Calculations on Ga substituting for Ge in Ti3Ir2Ge3 (P-62m) (1 in 9) with HSE12s yield a mean density of states in a window of roughly ±0.4 eV centred on E_F of 0.473 states/eV per atom.